Calculated properties

[r²SCAN+rVV10] freestanding (010)-oriented antipolar Pbca ZrO2 thin film with a thickness of 6 cation layers, Miller indices referred to a 10.1 × 5.3 × 5.1 Å cell, 2 H2O adsorbed per 51 Å² surface cell on each side (remark: not checked against measurements): surface stress f_xx (x along the 5.08 Å cell edge, tensile > 0) = -0.43 N/m, τ_⊥ (surface stress normal to the 5.08 Å cell edge, tension positive) = -1.85 N/m, absolute value of the shear surface stress τ_xy with x parallel to the 5.08 Å lattice vector = 0.21 N/m